Calculated properties

compound, symmetry, case, theory, remark, formation energy E_f [eV]
rhombohedral ordered Mg0.5Zn0.5Se, R3m, "neutral Zn self-interstitial (Zn_i), relative to the pure elements, supercell of 28 atoms", DFT (r2SCAN), doubtful: it includes the strain energy of another functional's geometry, 2.9
trigonal Zn6S5Se, P3m1, "neutral Zn vacancy (VZn) (site 1 of 6), relative to the pure elements, supercell of 36 atoms", DFT (PBE), doubtful: it includes the strain energy of another functional's geometry, 3.8
trigonal PtNi2Cu2Al5, P3m1, "neutral Al antisite on the Cu site (AlCu) (next to 7 Al, 3 Cu and 1 Pt), relative to the pure elements, supercell of 30 atoms", MACE-MPA-0 (machine-learned potential), -, -0.2
2H-BaCoO3, P63/mmc, "neutral O vacancy, 30-atom cell, from the pure elements", DFT (r2SCAN), -, 2.1
In6AlPAs6, P1, "neutral P interstitial, 28-atom cell, from the pure elements", DFT (PBEsol), -, 2.1
trigonal In2Ga2S2TeSe, P31m, "neutral S antisite on the In site (SIn) (next to 1 In, 1 Se and 2 Te), relative to the pure elements, supercell of 24 atoms", PBEsol+D3, doubtful: it includes the strain energy of another functional's geometry, 1.1
tetragonal Fe6PtNi, P4/mmm, "neutral Ni antisite on the Pt site (NiPt), relative to the pure elements, supercell of 32 atoms", SevenNet-l3i5 (machine-learned potential), doubtful: it relaxed to a cell whose proportions differ from the given one's by over 8%, 0.7
alpha-cristobalite silica, -, "neutral O self-interstitial (O_i), O-rich environment, 24 atoms per supercell", DFT (PBE), doubtful: it includes the strain energy of another functional's geometry, 2.0
GeSi2, Cm, "neutral Si-on-Ge antisite (site 3 of 3), 36-atom cell, Ge-rich", DFT (PBE), doubtful: it includes the strain energy of another functional's geometry, -0.1
zinc blende indium arsenide, -, "neutral In self-interstitial (In_i), In-rich environment, 32 atoms per supercell", DFT (PBE), -, 2.5
CuPt-ordered InGaAs2, R3m, "neutral As-on-In antisite, 28-atom cell, from the pure elements", SevenNet-l3i5 (machine-learned potential), -, 0.9
half-Heusler MgCuBi, F-43m, "neutral Mg vacancy (VMg), relative to the pure elements, supercell of 24 atoms", PBE+D3, -, 0.9
tetragonal KTO, P4/mmm, "neutral O vacancy (VO) (site 1 of 2), (001) biaxial strain ε = -1%, 30-atom cell, relative to the pure elements", DFT (PBE), -, 6.1
CaCdSn, P31m, "neutral Sn vacancy (next to 3 Ca and 6 Cd), 27-atom cell, from the pure elements", DFT (PBE), doubtful: it includes the strain energy of another functional's geometry, 0.7
orthorhombic ZrGeTe4, Cmc21, "neutral Ge antisite on the Zr site (GeZr), relative to the pure elements, supercell of 36 atoms", DFT (PBEsol), doubtful: it includes the strain energy of another functional's geometry, 3.5
HfZrO4, Pc, "neutral Hf interstitial, 24-atom cell, from the pure elements", PW91, doubtful: it includes the strain energy of another functional's geometry, 5.0